| Formula | Case | Theory | Remark | Result |
|---|---|---|---|---|
| Na(110) on C(111) (diamond structure) | - | r2SCAN+rVV10 | - | separation between the metal and substrate slabs 2.28 angstrom |
| Fm-3m CaTe(100) on P4/nmm AgLaOS(001) | - | r2SCAN+rVV10 | - | W$_{sep}$ 0.91 J/m^2; d$_{min}$ (film–substrate) 2.70 angstrom; interface dipole -0.98 eV |
| HfSn/β-Ga$_2$O$_3$(100) | - | r2SCAN | - | interfacial energy -2.70 J/m^2 |
| P$\bar{6}$m2 WN(10$\bar{1}$0) deposited on Pnnm FeAs$_2$(101) | - | r2SCAN+rVV10 | this method failed a lab check: work of separation | W$_{sep}$ 2.28 J/m^2 |
| R$\bar{3}$m CdCN$_2$(11$\bar{2}$0) deposited on P$\bar{3}$m1 PtS$_2$(0001) | - | r2SCAN+rVV10 | - | W$_{sep}$ 0.40 J/m^2; d$_{min}$ (film–substrate) 2.79 angstrom; interface dipole -0.06 eV |
| P6/mmm NdGa$_2$(10$\bar{1}$1) deposited on P6$_3$/mmc LaSeF(10$\bar{1}$2) | - | r2SCAN+rVV10 with HSE06 band edges | this method failed a lab check: a barrier's change between two metals on one substrate; 4f levels left out | n-type Schottky barrier 0.12 eV; p-type Schottky barrier 2.33 eV |
| P6$_3$/mmc WS$_2$(0001) grown on P$\bar{6}$c2 BaTiSi$_3$O$_9$(0001) | - | r2SCAN+rVV10 with HSE06 band edges | - | valence-band edge of WS$_2$ above that of BaTiSi$_3$O$_9$ 2.27 eV; conduction-band edge of WS$_2$ above that of BaTiSi$_3$O$_9$ -1.30 eV |
| Fm$\bar{3}$m Cu(111) deposited on R$\bar{3}$m MgB$_9$N(0001) | - | r2SCAN+rVV10 | - | d$_{min}$ (film–substrate) 2.09 angstrom; interface dipole 0.30 eV |
| R$\bar{3}$m Bi(0001) deposited on R$\bar{3}$m Sr$_3$P$_2$O$_8$(0001) | - | r2SCAN+rVV10 | this method failed a lab check: work of separation | W$_{sep}$ 0.27 J/m^2 |
| P2$_1$3 CoSi(100) deposited on I4$_1$/amd GdVO$_4$(110) | - | r2SCAN+rVV10 | - | d$_{min}$ (film–substrate) 1.72 angstrom; interface dipole -0.15 eV |
| I4/mcm TiSb2(101) on F-43m GaAs(110) | - | r2SCAN+rVV10 with HSE06 band edges | this method failed a lab check: a barrier's change between two metals on one substrate | n-type Schottky barrier 0.68 eV; p-type Schottky barrier 0.62 eV |
| P$\bar{4}$3m Cu$_3$TaS$_4$(110) grown on R$\bar{3}$c Ga$_2$O$_3$(01$\bar{1}$2) | - | r2SCAN+rVV10 with HSE06 band edges | - | valence-band edge of Cu$_3$TaS$_4$ above that of Ga$_2$O$_3$ 2.53 eV; conduction-band edge of Cu$_3$TaS$_4$ above that of Ga$_2$O$_3$ 0.74 eV |
| Cmcm ScGe(010) deposited on R$\bar{3}$m RbNdS$_2$(10$\bar{1}$4) | - | r2SCAN+rVV10 with HSE06 band edges | this method failed a lab check: a barrier's change between two metals on one substrate; 4f levels left out | n-type Schottky barrier 0.27 eV; p-type Schottky barrier 2.81 eV |
| InP/In$_{0.9375}$Ga$_{0.0625}$As$_{0.25}$P$_{0.75}$, pseudomorphic on InP(110) | - | HSE06 with spin–orbit coupling | - | conduction-band edge of In$_{0.9375}$Ga$_{0.0625}$As$_{0.25}$P$_{0.75}$ above that of InP -0.103 eV; valence-band edge of InP above that of In$_{0.9375}$Ga$_{0.0625}$As$_{0.25}$P$_{0.75}$ -0.163 eV; calculated band gap E$_g$ of InP 1.384 eV; calculated band gap E$_g$ of In$_{0.9375}$Ga$_{0.0625}$As$_{0.25}$P$_{0.75}$ 1.119 eV |
| Pt$_3$Sn(111) contact to 1L ZrSe$_3$ | - | r2SCAN+rVV10 | the sheet didn't stay whole | work of separation without relaxation 1.296 J/m^2; sheet-to-surface distance 2.622 angstrom; contact work function 5.027 eV; sheet-induced vacuum level shift -0.084 eV |
| P$\bar{3}$1m Ta$_2$N(0001) deposited on Pa$\bar{3}$ SrN$_2$O$_6$(111) | - | r2SCAN+rVV10 | this method failed a lab check: work of separation | W$_{sep}$ 6.78 J/m^2 |
| crystalline TiW on amorphous HfO2 with 4.5 O/nm² between them | - | r2SCAN | a learned potential made the glass | separated-electrode WF 5.095 eV; ideal work of separation with unrelaxed surfaces 3.952 J/m^2 |
| a-Mg$_{0.6}$B$_{0.4}$O$_{1.2}$ deposited on 4H-SiC | - | dielectric-dependent PBE0 | a learned potential made the glass | calculated insulator band gap 7.502 eV |
| Ti$_5$Si$_3$/Si(110), with C segregation | - | r2SCAN with HSE06 band edges | this method failed its lab check | n-type Schottky barrier 0.45 eV; p-type Schottky barrier 0.67 eV |
| P-31c Ti6O(0001) on Fm-3m Pt(111) | - | r2SCAN+rVV10 | - | W$_{sep}$ 6.45 J/m^2; d$_{min}$ (film–substrate) 2.38 angstrom; interfacial contact potential -1.08 eV |
| NiAl(110) on YAlO3(010) (orthorhombic perovskite structure) | - | r2SCAN+rVV10 | - | separation between the metal and substrate slabs 1.80 angstrom |
| Pt(111) on YOF(0001) (rhombohedral oxyfluoride structure) | - | r2SCAN+rVV10 | this method failed a lab check: a work of adhesion's change between two substrates | W$_{sep}$ 0.54 J/m^2; W$_{adh}$ (upper limit 2 × metal surface energy) 0.54 J/m^2; equilibrium contact angle 138 ° |
| R$\bar{3}$m RbNdS$_2$(10$\bar{1}$4) grown on F$\bar{4}$3m AlSb(110) | - | r2SCAN+rVV10 with HSE06 band edges | 4f levels left out | valence-band edge of RbNdS$_2$ above that of AlSb -1.64 eV; conduction-band edge of RbNdS$_2$ above that of AlSb -0.12 eV |
| Imma Zn$_2$SnO$_4$(001) [spinel (100)] grown on P4$_2$/mnm MgF$_2$(110) | - | r2SCAN+rVV10 with HSE06 band edges | - | valence-band edge of Zn$_2$SnO$_4$ above that of MgF$_2$ 3.95 eV; conduction-band edge of Zn$_2$SnO$_4$ above that of MgF$_2$ -2.87 eV |
| amorphous Sc0.9Ba0.1O1.45 on GaN | - | r2SCAN with hybrid band edges | a learned potential made the glass | hole tunneling barrier 0.936 eV |
| PtTe2 on WSSe | - | r2SCAN+rVV10 with HSE06 band edges | this method failed a lab check: barrier for holes | valence-band edge of WSSe above that of PtTe$_2$ -0.678 eV |
| P$\bar{3}$m1 SrMg$_2$Sb$_2$(0001) grown on P$\bar{1}$ HfZrO$_4$(110) [baddeleyite (110)] | - | r2SCAN+rVV10 with HSE06 band edges | - | valence-band edge of SrMg$_2$Sb$_2$ above that of HfZrO$_4$ 3.86 eV; conduction-band edge of SrMg$_2$Sb$_2$ above that of HfZrO$_4$ -0.21 eV |
| Ge-for-Ga substitution at the Au/GaAs interface, Au(001) on GaAs(001) | 1.56 × 10¹⁴ atoms per square centimeter | r2SCAN | an idealized interface; this method failed its lab check on Si and Ge | ΔΦ$_{Bn}$ (doped − undoped) -0.13 eV |
| TaIr/GaAs(001) | - | r2SCAN with HSE06 band edges | this method failed its lab check | n-type Schottky barrier 0.48 eV; p-type Schottky barrier 0.75 eV |
| a-Al$_2$Mg$_2$O$_5$ deposited on Si | - | r2SCAN with hybrid band edges | a learned potential made the glass; this method failed its lab check | electron tunneling barrier 1.534 eV; hole tunneling barrier 3.94 eV |
| P-3m1 PtSe2(0001) on Fddd TiSi2(010) | - | r2SCAN+rVV10 | - | W$_{sep}$ 0.74 J/m^2; d$_{min}$ (film–substrate) 2.48 angstrom; interfacial contact potential 0.57 eV |
| F$\bar{4}$3m BeSe(110) grown on I$\bar{4}$2d CuGaS$_2$(110) | - | r2SCAN+rVV10 with dielectric-dependent hybrid r2SCAN band edges | - | valence-band edge of BeSe above that of CuGaS$_2$ -0.78 eV |